First-principles data

clean Cu(111), reaction HfCl4 → HfCl3* + Cl* at a full inhibitor layer of 1-hexene (bound by BuCHCH2 → C6H11* + ½ H2; 2.7 per nm²), 1.48 nm² slab cell, gas phase at 10 Pa / transition-state theory on r2SCAN+rVV10 (remark: not checked against measurements; the inhibitors move aside, over an unknown barrier; the top may be a constrained point on the way into the layer; with estimated vibrations) / log10 of the back-reaction rate constant in s⁻¹ at 250 °C 9.8 / log10 of forward reaction events per site per second at 250 °C, disregarding the reverse reaction 4.1
a-Si3N4 slab terminated by NH2 (4.3 nm⁻²) and NH (4.3 nm⁻²), reaction [C8H17O3P]H* + Ru(EtCp)2 → [C8H17O3P]Ru(EtCp)* + EtCpH (Ru(EtCp)2 = bis(ethylcyclopentadienyl)ruthenium) at a full inhibitor layer of octylphosphonic acid (bound by OctPO3H2 + NH2* → PC8H18O3* + NH3; 4.3 per nm²), 1.16 nm² slab cell, gas phase at 10 Pa / transition-state theory on rev-vdW-DF2//r2SCAN+rVV10 (remark: not checked against measurements; from a constrained structure, not a true saddle; its edge-sharing tetrahedra may be unusually reactive; one patch of a glass that a learned potential made; the final products' energy is unknown; the slab has a lower form; with estimated vibrations) / lg(r_net / s⁻¹) per site, competing pathways excluded, T = 150 °C -89.3 / lg(r_net / s⁻¹) per site, competing pathways excluded, T = 250 °C -72.5 / lg(r_net / s⁻¹) per site, competing pathways excluded, T = 350 °C -61.1
clean Ru(0001), reaction Ru(tmm)(CO)3 → C7H5O3Ru* + H* (by C-H scission; Ru(tmm)(CO)3 = tricarbonyl(trimethylenemethane)ruthenium) at a full inhibitor layer of octylphosphonic acid (bound by OctPO3H2 → PC8H18O3* + ½ H2; 5.7 per nm²), less one molecule per cell,, slab cell with a surface area of 1.57 nm² / rev-vdW-DF2//r2SCAN+rVV10 (remark: not checked against measurements; from a constrained structure, not a true saddle; the reference layer relaxed to a lower form) / transition-state energy relative to the separated reactants 3.23 eV / activation energy E_a referenced to the adsorbed state 3.78 eV / E_TS(inhibited) − E_TS(uninhibited), each at its best site 6.26 eV
clean W(110), reaction HfCp(NMe2)3 → Hf(C5H5)(NMe2)2* + NMe2* (HfCp(NMe2)3 = (cyclopentadienyl)tris(dimethylamido)hafnium) at a full inhibitor layer of butyltrihydroxysilane (bound by Si(nBu)(OH)3 → SiC4H11O3* + ½ H2; 5.4 per nm²), less one molecule per cell,, slab cell with a surface area of 1.48 nm² / r2SCAN+rVV10 (remark: not checked against measurements; from a constrained structure, not a true saddle; the reference layer relaxed to a lower form) / transition-state energy relative to the separated reactants 7.92 eV / activation energy E_a referenced to the adsorbed state 8.67 eV / E_TS(inhibited) − E_TS(uninhibited), each at its best site 10.88 eV
bare TiN(100) slab, reaction MoF6 → MoF5* + F* at a full inhibitor layer of acetylacetone (enol) (bound by Hacac → C5H7O2* + ½ H2; 3.4 per nm²), 1.78 nm² slab cell, gas phase at 10 Pa / transition-state theory on optB88-vdW//r2SCAN+rVV10 (remark: not checked against measurements; a product has no bond to the surface, and might desorb; each molecule is taken to wait as the bound ion; from a constrained structure, not a true saddle; its electronic state is in doubt; the top may be a constrained point on the way into the layer; with estimated vibrations) / log10 of the back-reaction rate constant in s⁻¹ at 400 °C -2.4
amorphous HfO2 with 6.7 OH/nm², reaction O-H* + HfCp(NMe2)3 → O-Hf(C5H5)(NMe2)2* + HNMe2 (HfCp(NMe2)3 = (cyclopentadienyl)tris(dimethylamido)hafnium) at a full inhibitor layer of octylphosphonic acid (bound by OctPO3H2 + OH* → PC8H17O3* + H* + H2O; 5.0 per nm²), 1.19 nm² slab cell, gas phase at 10 Pa / transition-state theory on r2SCAN+rVV10 (remark: not checked against measurements; a structure isn't fully relaxed; from a constrained structure, not a true saddle; one patch of a glass that a learned potential made; the final products' energy is unknown; the reference layer relaxed to a lower form; with estimated vibrations) / lg(r_net / s⁻¹) per site, competing pathways excluded, T = 150 °C -210.0 / lg(r_net / s⁻¹) per site, competing pathways excluded, T = 250 °C -171.2 / lg(r_net / s⁻¹) per site, competing pathways excluded, T = 350 °C -144.9
α-cristobalite SiO2(101) with 4.9 NH2 per nm², tricarbonyl(trimethylenemethane)ruthenium adsorbed, 1.63 nm² cell, gas at 10 Pa / transition-state theory on ωB97M-V//r2SCAN+rVV10 (remark: not checked against measurements; the slab has a lower form; the surface is metastable, as it has a lower form) / log10 θ_eq of the intact molecule at 250 °C, neglecting reactions -8.1
amorphous Al2O3 with 7.2 OH/nm², reaction O-[C5H10F3Si]* + MoCl5 → O-MoCl4* + [C5H10F3Si]Cl at a full inhibitor layer of (dimethylamino)dimethyl(3,3,3-trifluoropropyl)silane (bound by SiMe2(C2H4CF3)(NMe2) + H* → SiC5H10F3* + C2H7N; 1.8 per nm²), slab cell with a surface area of 1.11 nm² / optB88-vdW//r2SCAN+rVV10 (remark: not checked against measurements; a higher saddle may lie on the way; an unconfirmed saddle; one patch of a glass that a learned potential made; other bonds change too; the slab has a lower form) / transition-state energy relative to the separated reactants 0.20 eV / activation energy E_a referenced to the adsorbed state 1.06 eV
Mo(110), with half a layer of O in threefold hollows (2×1), reaction HfCp(NMe2)3 → Hf(C5H5)(NMe2)2* + NMe2* (HfCp(NMe2)3 = (cyclopentadienyl)tris(dimethylamido)hafnium), 1.12 nm² cell, gas at 10 Pa / transition-state theory on r2SCAN+rVV10 (remark: this method missed its lab check on sticking probabilities; a higher saddle may lie on the way; crowded by its periodic images; the product can fall back, so it assumes a further step that takes 1 s) / lg(r_net / s⁻¹) per site, competing pathways excluded, T = 150 °C 4.1 / lg(r_net / s⁻¹) per site, competing pathways excluded, T = 250 °C 4.1
SiC (4H polytype, (0001) surface, one OH bound to each top Si), reaction O-H* + Hf(NEtMe)4 → O-Hf(NEtMe)3* + HNEtMe (Hf(NEtMe)4 = tetrakis(ethylmethylamido)hafnium), 1.80 nm² slab cell, gas phase at 10 Pa / transition-state theory on optB88-vdW//r2SCAN+rVV10 (remark: r2SCAN+rVV10 missed its lab check on sticking probabilities; on the hexagonally stacked one of this polytype's two terraces) / Arrhenius activation energy referenced to the adsorbed state at 250 °C 0.07 eV / log10 of the rate constant from the adsorbed state in s⁻¹ at 250 °C 11.8 / log10 of the back-reaction rate constant in s⁻¹ at 250 °C 11.3 / log10 of the reaction probability at 250 °C 0.0
OH-covered wurtzite CoO(0001) (5.7 bridging OH/nm²) as a model for the native oxide on Co, tricarbonyl(trimethylenemethane)ruthenium adsorbed on a full inhibitor layer of butanethiol (bound by BuSH + OH* → C4H9S* + H2O; 5.7 per nm²), less one molecule per cell,, 1.40 nm² slab cell, gas phase at 10 Pa / transition-state theory on HSE06-D3(BJ)//r2SCAN+rVV10 (remark: not checked against measurements; with estimated vibrations) / log10 θ_eq of the intact molecule at 250 °C, neglecting reactions -10.0
amorphous WO3 with 4.1 OH per nm² (a model of tungsten's native oxide), bis(ethylbenzene)molybdenum adsorbed, 1.46 nm² cell, gas at 10 Pa / transition-state theory on HSE06-D3(BJ)//r2SCAN+rVV10 (remark: not checked against measurements; an electron probably moves on adsorption; its electronic state is in doubt; one patch of a glass that a learned potential made; the adsorbed molecule is an ion) / log10 θ_eq of the intact molecule at 250 °C, neglecting reactions -1.0